the gas-phase reaction B(NHtBu)3 → B(NHtBu)2 + NHtBu by CCSD(T)//PBE0-D3(BJ) (remark: not checked against measurements) → enthalpy of bond dissociation at 298 K 473.0 kJ mol⁻¹